At the r2SCAN level, La2Al3Ge (P-6m2, no. 187) shows a field gradient Vzz (La) of 3.24 ×10²¹ V/m², a field gradient's asymmetry (La) of 0.00, a quadrupole coupling size (La) of 16.1 MHz, a highest NQR line (La) of 3.46 MHz, a field gradient Vzz (Ge) of -3.95 ×10²¹ V/m² and a field gradient's asymmetry (Ge) of 0.00. At the r2SCAN level, Li4SnSb2 (R-3m, no. 166) shows a field gradient Vzz (Sn) of -0.47 ×10²¹ V/m², a field gradient's asymmetry (Sn) of 0.00, a field gradient Vzz (Sb) of 1.34 ×10²¹ V/m², a field gradient's asymmetry (Sb) of 0.00, a quadrupole coupling size (Sb) of 17.5 MHz and a highest NQR line (Sb) of 5.26 MHz. According to r2SCAN, Pd5GaP (P4/mmm) has a field gradient Vzz (Ga) of -0.36 ×10²¹ V/m², a field gradient's asymmetry (Ga) of 0.00, a quadrupole coupling size (Ga) of 1.51 MHz, a highest NQR line (Ga) of 0.754 MHz, a field gradient Vzz (P) of 0.06 ×10²¹ V/m² and a field gradient's asymmetry (P) of 0.00. According to r2SCAN, Ti2PS (R3m) has a field gradient Vzz (P) of 0.41 ×10²¹ V/m², a field gradient's asymmetry (P) of 0.00, a field gradient Vzz (S) of 1.36 ×10²¹ V/m², a field gradient's asymmetry (S) of 0.00, a quadrupole coupling size (S) of 2.29 MHz and a highest NQR line (S) of 1.14 MHz. At the r2SCAN+rVV10 level, Cs2K3CuAs2 (P63/mmc, no. 194) shows a field gradient Vzz (Cs) of -3.16 ×10²¹ V/m², a field gradient's asymmetry (Cs) of 0.00, a quadrupole coupling size (Cs) of 0.262 MHz, a highest NQR line (Cs) of 0.056 MHz, a field gradient Vzz (Cu) of -8.62 ×10²¹ V/m² and a field gradient's asymmetry (Cu) of 0.00. According to r2SCAN+rVV10, Ba2AlCrTe5 (Cmc21, no. 36) has a field gradient Vzz (Al) of -1.32 ×10²¹ V/m², a field gradient's asymmetry (Al) of 0.42, a quadrupole coupling size (Al) of 4.67 MHz, a highest NQR line (Al) of 1.36 MHz, a field gradient Vzz (Cr) of -0.56 ×10²¹ V/m² and a field gradient's asymmetry (Cr) of 0.95. At the r2SCAN+rVV10 level, C14H12F12I2N2 (P-1, no. 2) shows a field gradient Vzz (N) of -7.27 ×10²¹ V/m², a field gradient's asymmetry (N) of 0.04, a quadrupole coupling size (N) of 3.59 MHz, a highest NQR line (N) of 2.73 MHz, a field gradient Vzz (I) of 129 ×10²¹ V/m² and a field gradient's asymmetry (I) of 0.01. According to r2SCAN+U+rVV10, NaWBr6 (C2/c, no. 15) has a field gradient Vzz (Na) of 0.34 ×10²¹ V/m², a field gradient's asymmetry (Na) of 0.59, a quadrupole coupling size (Na) of 0.862 MHz, a highest NQR line (Na) of 0.455 MHz, a field gradient Vzz (W) of 19.8 ×10²¹ V/m² and a field gradient's asymmetry (W) of 0.37. At the r2SCAN level, FeRh6Al (C2/m, no. 12) shows a field gradient Vzz (Fe) of -0.58 ×10²¹ V/m², a field gradient's asymmetry (Fe) of 0.59, a field gradient Vzz (Al) of -0.26 ×10²¹ V/m², a field gradient's asymmetry (Al) of 0.52, a quadrupole coupling size (Al) of 0.927 MHz and a highest NQR line (Al) of 0.265 MHz. According to r2SCAN, Ca3HfTa3N8 (R-3m, no. 166) has a field gradient Vzz (Ca) of -3.05 ×10²¹ V/m², a field gradient's asymmetry (Ca) of 0.27, a quadrupole coupling size (Ca) of 3.00 MHz, a highest NQR line (Ca) of 0.639 MHz, a field gradient Vzz (Hf) of 7.43 ×10²¹ V/m² and a field gradient's asymmetry (Hf) of 0.00. At the r2SCAN level, Sc2Hf3N4 (P-3m1) shows a field gradient Vzz (Sc) of 0.16 ×10²¹ V/m², a field gradient's asymmetry (Sc) of 0.00, a quadrupole coupling size (Sc) of 0.864 MHz and a highest NQR line (Sc) of 0.185 MHz. According to r2SCAN, antiperovskite Sc3SnC has a field gradient Vzz (Sc) of -11.1 ×10²¹ V/m², a field gradient's asymmetry (Sc) of 0.00, a quadrupole coupling size (Sc) of 59.0 MHz, a highest NQR line (Sc) of 12.6 MHz, a field gradient Vzz (Sn) of 0.00 ×10²¹ V/m² and a field gradient Vzz (C) of 0.00 ×10²¹ V/m². At the r2SCAN level, MgRh2Cu (P4/mmm, no. 123) shows a field gradient Vzz (Mg) of -0.24 ×10²¹ V/m², a field gradient's asymmetry (Mg) of 0.00, a quadrupole coupling size (Mg) of 1.18 MHz, a highest NQR line (Mg) of 0.353 MHz, a field gradient Vzz (Rh) of 1.63 ×10²¹ V/m² and a field gradient's asymmetry (Rh) of 0.88. At the r2SCAN+rVV10 level, CsKSiSe2S (C2/m, no. 12) shows a field gradient Vzz (Cs) of 4.64 ×10²¹ V/m², a field gradient's asymmetry (Cs) of 0.92, a quadrupole coupling size (Cs) of 0.385 MHz, a highest NQR line (Cs) of 0.075 MHz, a field gradient Vzz (K) of 0.83 ×10²¹ V/m² and a field gradient's asymmetry (K) of 0.43. At the r2SCAN level, Ba3Al2Ge3 (Cmcm) shows a field gradient Vzz (Al) of 0.82 ×10²¹ V/m², a field gradient's asymmetry (Al) of 0.25, a quadrupole coupling size (Al) of 2.92 MHz and a highest NQR line (Al) of 0.866 MHz. According to r2SCAN+U, MnV2O5 (Cmcm, no. 63) has a field gradient Vzz (Mn) of -0.52 ×10²¹ V/m², a field gradient's asymmetry (Mn) of 0.65, a quadrupole coupling size (Mn) of 4.16 MHz, a highest NQR line (Mn) of 1.17 MHz, a field gradient Vzz (V) of 4.38 ×10²¹ V/m² and a field gradient's asymmetry (V) of 0.70. According to r2SCAN+rVV10, Cs2UO2Se2 (C2/m, no. 12) has a field gradient Vzz (O) of 0.82 ×10²¹ V/m², a field gradient's asymmetry (O) of 0.71, a quadrupole coupling size (O) of 0.509 MHz, a highest NQR line (O) of 0.141 MHz, a field gradient Vzz (Se) of -11.1 ×10²¹ V/m² and a field gradient's asymmetry (Se) of 0.08. At the r2SCAN+rVV10 level, C13H17NO (P21, no. 4) shows a field gradient Vzz (O) of -14.5 ×10²¹ V/m², a field gradient's asymmetry (O) of 0.40, a quadrupole coupling size (O) of 8.99 MHz, a highest NQR line (O) of 2.62 MHz, a field gradient Vzz (N) of -7.08 ×10²¹ V/m² and a field gradient's asymmetry (N) of 0.23. According to r2SCAN, Y12Ni6Bi (Im-3, no. 204) has a field gradient Vzz (Y) of -4.95 ×10²¹ V/m², a field gradient's asymmetry (Y) of 0.39, a field gradient Vzz (Ni) of 6.18 ×10²¹ V/m², a field gradient's asymmetry (Ni) of 0.98, a quadrupole coupling size (Ni) of 24.2 MHz and a highest NQR line (Ni) of 13.9 MHz. According to r2SCAN, BaCoNiGe2 (I-4m2, no. 119) has a field gradient Vzz (Ba) of -9.26 ×10²¹ V/m², a field gradient's asymmetry (Ba) of 0.01, a quadrupole coupling size (Ba) of 52.8 MHz, a highest NQR line (Ba) of 26.4 MHz, a field gradient Vzz (Co) of -1.25 ×10²¹ V/m² and a field gradient's asymmetry (Co) of 0.08. At the r2SCAN level, ScZrGe4 (Amm2) shows a field gradient Vzz (Sc) of -0.72 ×10²¹ V/m², a field gradient's asymmetry (Sc) of 0.55, a quadrupole coupling size (Sc) of 3.82 MHz, a highest NQR line (Sc) of 0.792 MHz, a field gradient Vzz (Zr) of -1.82 ×10²¹ V/m² and a field gradient's asymmetry (Zr) of 0.08. At the r2SCAN+rVV10 level, Mg2ZnBi2 (Ibam, no. 72) shows a field gradient Vzz (Mg) of 0.44 ×10²¹ V/m², a field gradient's asymmetry (Mg) of 0.12, a quadrupole coupling size (Mg) of 2.14 MHz, a highest NQR line (Mg) of 0.640 MHz, a field gradient Vzz (Zn) of 0.98 ×10²¹ V/m² and a field gradient's asymmetry (Zn) of 0.25. According to r2SCAN, SrCa4Cu2N4 (P4/ncc, no. 130) has a field gradient Vzz (Sr) of 16.8 ×10²¹ V/m², a field gradient's asymmetry (Sr) of 0.00, a quadrupole coupling size (Sr) of 124 MHz, a highest NQR line (Sr) of 20.7 MHz, a field gradient Vzz (Ca) of -4.79 ×10²¹ V/m² and a field gradient's asymmetry (Ca) of 0.39. According to r2SCAN, Mg4Au2Sn (R-3m, no. 166) has a field gradient Vzz (Sn) of 9.82 ×10²¹ V/m² and a field gradient's asymmetry (Sn) of 0.00.